When cubic barium tin titanium oxide Ba2SnTiO6 (#225) (-1.5% [110] uniaxial strain) is calculated with PBEsol, the strain energy per atom is 2.638 meV atom⁻¹ and the uniaxial stress (tension positive) is -4.066 GPa.
When C4F6 (R-3m) is calculated with PET-MAD-S 1.6+D3(BJ) (machine-learned potential), the volume is 13.2 Å³/atom.
When NiAs-type MoN (P63/mmc) (+1.8% shear strain between [11-20] and [1-100]) is calculated with optB88-vdW, the N(E) within ~0.2 eV of EF is 0.493 states/eV per atom, the average Fermi velocity is 6.637 10⁵ m/s, the strain energy per atom is 1.825 meV atom⁻¹ and the shear stress τ is 3.267 GPa.
When orthorhombic In2STe (#46) ((001) in-plane biaxial strain of +1.2%) is calculated with PBEsol, the strain energy per atom is 1.298 meV atom⁻¹ and the average in-plane stress (tensile positive) is 0.617 GPa.
We ran SCAN on trigonal BGaN2 (#156) ((0001) in-plane biaxial strain of +1%) and found that its orientationally averaged effective hole mass (harmonic average) is 0.648 m_e, its strain energy per atom is 2.596 meV atom⁻¹ and its average in-plane stress (tensile positive) is 4.989 GPa.
When tetragonal intermetallic Mn4Co5 (#139) (+1.2% [100] uniaxial strain) is calculated with r2SCAN, the c lattice constant is 2.865 Å, the ρ is 7.777 g cm⁻³, the ⟨dNN⟩ is 2.437 Å, the min. Co–1NN distance is 2.426 Å, the distance from Co to its farthest first-shell neighbor is 2.566 Å and the mean ε_trans is -0.403 %.
When hexagonal yttrium nickel germanide Y2NiGe3 (#191) ((11-20) in-plane biaxial strain of -1.5%) is calculated with r2SCAN, the N(E) within ~0.4 eV of EF is 0.350 states/eV per atom, the strain energy per atom is 5.861 meV atom⁻¹ and the average in-plane stress (tensile positive) is -3.149 GPa.
We ran HSE06+D3(BJ) on triclinic C4H5NO4Se (#2) (uniaxial ε_[010] = +2.4%, ε⊥ = 0) and found that its theoretical E_gap is 4.77 eV.
When rhombohedral Al3AsGaP3 (#160) is calculated with TPSS, the orientationally averaged effective hole mass (harmonic average) is 0.299 m_e.
When trigonal SSeSn (#164) is calculated with HSE06+D3(BJ), the theoretical lowest direct band-gap energy E_dir is 1.803 eV.
We ran r²SCAN+rVV10 on TaPtSi (Pnma) and found that its volume is 15.0 Å³/atom.
When skippenite (Bi2Se2Te) (uniaxial ε_[0001] = +3.6%, ε⊥ = 0) is calculated with r²SCAN+D3(BJ), the threshold energy for strong absorption (10 per micrometer) is 1.558 eV, the reflectance at 589 nm is 55.75 %, the real refractive index (589 nm) is 5.794, the extinction coefficient at 589 nm is 2.493, the real refractive index (193 nm) is 0.989 and the extinction coefficient at 193 nm is 1.485.
We ran WC on tetragonal barium copper chromium arsenide BaCuCrAs2 (#119) (ferromagnetic alignment) and found that its N(E) within ~0.4 eV of EF is 0.483 states/eV per atom, its spin polarisation near the Fermi level is 73.20 % and its largest local magnetic moment (spin contribution) is 2.686 Bohr magnetons.
When Lu3Ru2Al (P4/mmm) is calculated with r2SCAN, the volume is 19.5 Å³/atom.
When α-SnSe (Pnma) (+1.5% uniaxial strain along [001], other dimensions held) is calculated with vdW-DF-C09, the electron effective mass m* is 0.22 m_e.
We ran SevenNet-0 (machine-learned potential) on orthorhombic intermetallic Mn15Co (#65) (remark: doubtful) and found that its Voigt–Reuss–Hill shear modulus is 46.07 GPa, its Hill Young's modulus EH is 130.3 GPa, its ν_VRH is 0.414, its aggregate compressional wave velocity VP is 6.104 km s⁻¹, its isotropic aggregate VS is 2.335 km s⁻¹ and its θD^el is 356.2 K.